First-principles data

Task: estimate the r²SCAN molecular dynamics result for one impact of a neutral 14.3 eV Xe atom on Pt(111) without adsorbates (45° off normal, 0 K slab, initial line of flight 1.61 and 1.20 Å from two outermost-layer Pt atoms) (remark: one trajectory, not a mean).
Answer: d_max(Xe) below the top atom of the target (negative above it) -1.53 Å, projectile–Pt d_min over the whole run 2.16 Å and max. recoil energy (target Pt atoms) 1.86 eV